Simulation summary

Q: What does DFT (r2SCAN) give for HfTaC2 in Cm, monoclinic (lattice fixed to that of HfZrC2)?
A: The average DOS within approximately ±0.4 eV of the Fermi level is 0.261 states/eV per atom.

Task: estimate the SCAN result for RuCo2NiSi8 in P2/m, monoclinic (+0.5% biaxial strain parallel to (001)) (remark: doubtful: the average over energy may be far from the value at the Fermi level itself, and can even change the other way).
Answer: average DOS within approximately ±0.4 eV of the Fermi level 0.314 states/eV per atom

Q: What does DFT (r2SCAN) give for W3Mo5N8 in P-6m2 (+0.75% uniaxial strain along [0001])?
A: The average DOS within approximately ±0.4 eV of the Fermi level is 0.365 states/eV per atom, the energy difference ΔE with respect to the unstrained lattice is 1.151 meV atom⁻¹ and the tension-positive uniaxial stress is 4.914 GPa.

Q: What does SCAN give for YCrO4 in I41/a (-1% biaxial strain in the (001) plane)?
A: The average DOS within approximately ±0.4 eV of the Fermi level is 0.234 states/eV per atom, the spin polarization P close to the Fermi level is 99.99 % and the largest local spin magnetic moment μ_spin is 0.997 Bohr magnetons.

Q: What does DFT (r2SCAN) give for pentlandite Co9S8 (+2% biaxial strain parallel to (001))?
A: The average DOS within approximately ±0.4 eV of the Fermi level is 0.449 states/eV per atom, the energy difference ΔE with respect to the unstrained lattice is 8.277 meV atom⁻¹ and the mean in-plane stress (negative in compression) is 4.876 GPa.

Task: estimate the PBE+D4 result for Bi-V.
Answer: average DOS within approximately ±0.4 eV of the Fermi level 0.630 states/eV per atom

Q: What does vdW-DF-cx give for CoNiSi4 in R-3m (-1.6% uniaxial strain along [0001])?
A: The average DOS within approximately ±0.4 eV of the Fermi level is 0.216 states/eV per atom.

Q: What does DFT (r2SCAN) give for CoAl in R-3m, rhombohedral (nonmagnetic calculation)?
A: The average DOS within approximately ±0.4 eV of the Fermi level is 0.950 states/eV per atom and the energy relative to the ferromagnetically initialized state is 136.8 meV per Co atom.

Q: What does DFT (PBE) give for Pd2Ag7Cu3Sn4 in Pm?
A: The average DOS within approximately ±0.4 eV of the Fermi level is 0.311 states/eV per atom.

Task: estimate the DFT (PBEsol) result for LiNiP2O7 in C2, monoclinic (+1.6% biaxial strain parallel to (100)).
Answer: average DOS within approximately ±0.4 eV of the Fermi level 0.257 states/eV per atom, spin polarization P close to the Fermi level 53.19 %, largest local spin magnetic moment μ_spin 0.840 Bohr magnetons, energy difference ΔE with respect to the unstrained lattice 3.454 meV atom⁻¹ and mean in-plane stress (negative in compression) 3.332 GPa

Task: estimate the PBEsol+U result for CaTi2O4 in Cmcm, orthorhombic.
Answer: average DOS within approximately ±0.4 eV of the Fermi level 0.366 states/eV per atom

Q: What does DFT-LDA give for Ag5Bi3Sb4 in Pmm2, orthorhombic?
A: The average DOS within approximately ±0.4 eV of the Fermi level is 0.396 states/eV per atom.